Crystal	Space group	System	Functional	Remark	Result
gas-phase dissociative ionization e⁻ + C6H5Br → Ph + Br⁺ + 2 e⁻	-	parent molecule: bromobenzene	CCSD(T)//ωB97X-D3(BJ)	-	0 K thermochemical limit for the reaction 15.15 eV
the reaction CH3C(O)CHCCHC* → CH2C(O)CHCCHC* + H* on Ru(0001)	-	-	harmonic transition-state theory on rev-vdW-DF2	this method missed its lab check on barriers	log10 of the rate constant of the forward reaction in s⁻¹ at 200 °C 9.3; log10 of the rate constant of the forward reaction in s⁻¹ at 300 °C 9.8; log10 of the rate constant of the forward reaction in s⁻¹ at 400 °C 10.2; log₁₀(k_−1/s⁻¹), reverse step, per site with θ = 1 for each reacting adsorbate, T = 300 °C 6.5
surface reaction MoCl5_ads → MoCl4_ads + Cl_ads on Mo(110) with 3.6 × 10¹⁴ cm⁻² of preadsorbed C2H5	-	surface cell area 1.12 nm²	rev-vdW-DF2	this method missed its lab check on clean surfaces' barriers; only an estimate, as no saddle converged; further bonds break past the saddle	energy of the activated complex relative to the reactant in the gas phase -5.58 eV
low-cristobalite SiO2(101) (single-silanol coverage: 4.9 nm⁻²)	-	band of the O-H stretch of hydrogen-bonded OH bonded to Si (the highest in wavenumber of 3 such; one mode per cell) at the reacting site after the step O-H* + Si(nPr)(OMe)3 → O-Si(nPr)(OMe)2* + MeOH, cell area 1.6 nm²	PBEsol	not checked against measurements; the product may have lower forms	infrared intensity per cell for polarization perpendicular to the surface 9.2 km/mol
low-density a-InGaZnO4 (ρ = 5.53 g/cm³)	-	In atom (bonded to 5 O; 3.67 Å from the defect) at interstitial H (charge -1; as H on metal; nearest metals In at 1.9 Å, In at 2.0 Å, In at 3.6 Å, In at 3.7 Å and In at 3.7 Å)	r²SCAN	such values missed their lab check, which had only other elements; a learned potential made the glass; usually not the lowest form at this charge	nuclear quadrupole interaction constant C_Q(¹¹⁵In) -138 MHz; EFG asymmetry parameter η 0.87
CCN* → CN* + C* on Ir(211)	-	-	rev-vdW-DF2	-	C–C distance at the transition state (breaking bond) 2.06 Å; ν‡ (magnitude of the imaginary frequency, fixed slab) 463 cm⁻¹; net adsorbate charge at the transition state from Bader analysis -0.89 e; zero-point vibrational energy correction to the forward reaction barrier -0.07 eV
amorphous MoO3 surface bearing 4.1 OH groups per square nanometer, a model of the native oxide on Mo metal	-	reaction O-H* + HfCpCl3 → O-Hf(C5H5)Cl2* + HCl (HfCpCl3 = trichloro(cyclopentadienyl)hafnium), 1.46 nm² supercell	r²SCAN+rVV10	one patch of a glass that a learned potential made	Bader net atomic charge of the reacting H at the saddle point 0.40 e; Bader net atomic charge of the reacting Hf at the saddle point 2.44 e; Bader net atomic charge of the reacting Cl at the saddle point -0.36 e
bare (110)-oriented tungsten surface	-	F atom (in F5W; bonded to W, and to W of the surface; one of 4 alike) of the adsorbed product of the step WF6 → WF5* + F*, adsorbate coverage of 0.88 per nm²	RPBE ΔSCF on r²SCAN+rVV10 geometries	not checked against measurements; the product may have lower forms	ΔBE(F 1s) vs. F bonded to W in WF6(g) (adsorbate-free surface work function Φ added) -3.97 eV
antipolar orthorhombic (Pbca) HfO2 with Sr on 3.12% of the cation sites and compensating vacancies on 1.56% of the O sites	-	clamped to the polar phase's (111) plane at -3% biaxial strain, in its own lowest orientation, one quasi-random Hf31SrO63 cell	r²SCAN+rVV10	-	Sr effective coordination number 6.0; average bond length of Sr 2.427 Å; Hf effective coordination number 6.7; average bond length of Hf 2.109 Å; O effective coordination number 3.4; average bond length of O 2.110 Å
baddeleyite-type HfO2	-	hydrogen interstitial complexed with the fluorine interstitial (H_i–F_i), charge -1, spin 1/2, about C1 symmetry, nucleus: Hf with 7 O at 2.05 to 2.22 Å, 3.39 Å from the atom with the most spin	r²SCAN on HSE06 geometries	this charge is never the stable one	integrated spin magnetization in the atom's Voronoi volume 0.033 electrons
Cl-covered GaAs(110) at a coverage of 13.3 Cl atoms/nm², starting from the clean surface	-	1.35 nm² surface cell	r²SCAN+rVV10	a rebuilt layer, which a real surface needn't reach	average Bader charge before modification on lifted surface Ga bonded to 4 added Cl 0.68 e; average Bader atomic charge after the modification, for lifted surface Ga bonded to 4 of the added Cl 1.65 e
NiSi	Pnma	MnP-type phase, lattice parameters b < a < c, strained equibiaxially in tension parallel to (001), stress-free along the normal	r²SCAN	-	strain energy at 0.8% biaxial strain 1.6 meV/atom; strain energy at 2% biaxial strain 9.4 meV/atom; strain energy at 4% biaxial strain 34.4 meV/atom; strain energy at 6% biaxial strain 69.7 meV/atom; strain energy at 8% biaxial strain 110.1 meV/atom; strain energy at 9% biaxial strain 132.5 meV/atom
B2H6 on O-terminated TiN(111), with a full O layer occupying the next N layer's sites	-	undissociated, 1.08 molecules/nm²	r²SCAN+rVV10	not checked against measurements; an idealized termination	E_slab+ads − E_slab − E_ads,free -0.25 eV
5-atom manganese nucleus on the surface of monolayer WS2	-	prior to any reaction with the substrate	PBEsol	the same calculation in r2SCAN+rVV10 missed its lab check; the flat form isn't level	energy of the heaped or upright form less the flat-lying form -1.13 eV
otherwise H-covered GaN(0001)	-	reaction C2H5* + H* → C2H6(g) (recombinative desorption) at two neighbouring top atoms (Ga-C2H5 and Ga-H), H on three top atoms in four, 1.05 nm² cell	r²SCAN+rVV10	-	R(C-H) in the transition-state geometry, new bond 1.36 Å; d(Ga–C) at the TS (bond cleaved) 2.23 Å; d(Ga–H) at the TS (bond cleaved) 1.91 Å; lower bound on ν_imag at the transition state 1036 cm⁻¹
sinoite (N2OSi2)	-	copper-on-silicon substitution (Cu_Si), charge -2, spin 1/2, about C1 symmetry, nucleus: Si with 1 O at 1.57 Å and 3 N at 1.74 to 1.75 Å, 3.02 Å from the atom with the most spin	HSE06	the isotropic part lacks core polarization	²⁹Si isotropic hyperfine coupling constant -9.01 MHz; anisotropic HF interaction constant b for ²⁹Si (defined by A∥ = a + 2b) -1.32 MHz
gaseous Mn(CO)2	-	name: dicarbonylmanganese	ωB97M-V//ωB97X-D3(BJ)	not checked against measurements	VIE 6.62 eV
interstitial B at the (011) twin boundary in C54 TiSi2	-	3.53 solute atoms per nm², with a the shortest axis and c the longest	r²SCAN	-	nearest-neighbour B–Si spacing (minimum) 1.99 Å; nearest-neighbour B–Ti spacing (minimum) 2.47 Å; Q_Bader of solute B -2.39 e; change in grain boundary normal expansion with respect to the clean boundary 0.13 Å
cyclo[CH2CH2CH2CHCH] adsorbed on Rh(211)	-	-	RPBE//rev-vdW-DF2	the same calculation in rev-vdW-DF2 missed its lab check on binding energies	harmonic free energy of adsorption at 10 Pa and 200 °C 0.58 eV; harmonic free energy of adsorption at 10 Pa and 300 °C 0.85 eV; harmonic free energy of adsorption at 10 Pa and 400 °C 1.11 eV
Nb,N-codoped t-HfO2 (P42/nmc) with 6.25% Nb on the cation sublattice and 3.12% N on the anion sublattice	-	fully relaxed, single Hf30Nb2O62N2 SQS	r²SCAN	not checked against measurements; the tetragonal cell has distorted in this method	shortest pseudocubic lattice parameter 5.062 Å; second-longest pseudocubic lattice parameter 5.088 Å; largest pseudocubic lattice parameter 5.212 Å
K–Rh pair (neutral atoms, isolated)	-	lowest-energy state found, zero impact parameter, as a function of c.m. collision energy	scalar-relativistic CCSD(T)	not checked against measurements	closest-approach distance at 1000 eV 0.575 Å; closest-approach distance at 3000 eV 0.393 Å
polar o-ZrO2 co-doped with cation-site Al (12.5%) and anion-site F (6.25%)	-	fully relaxed, single Zr28Al4O60F4 SQS	r²SCAN	not checked against measurements; the polar phase is strongly distorted; a more distorted form of the stress-free polar phase is lower	lattice parameter a 5.347 Å; b 5.013 Å; unit-cell dimension along the c axis 5.087 Å
zinc-doped wurtzite BeO (16.7% of cation sites)	-	fully relaxed, single Be40Zn8O48 SQS	LDA	not checked against measurements	lattice parameter a 2.755 Å; unit-cell dimension along the c axis 4.472 Å
dissociative attachment of a free electron to an isolated BaI molecule producing Ba and I⁻	-	-	r²SCAN-D4//ωB97X-D3(BJ)	not checked against measurements; the neutral has a lower form	0 K thermochemical limit for the reaction 0.62 eV